First-principles data

amorphous InGaZnO4, O atom (bonded to 1 In, 1 Ga and 1 Zn; 3.73 Å from the defect) at an O vacancy (charge +2; the missing O was bonded to 1 Ga and 2 Zn; nearest metals Zn at 2.0 Å, Zn at 2.0 Å, Ga at 2.6 Å, Ga at 2.9 Å and In at 3.7 Å) | LAK on r2SCAN geometries (remark: such values missed their lab check; a learned potential made the glass; includes a lasting rearrangement of the glass) | quadrupole coupling C_Q of ¹⁷O 4.75 MHz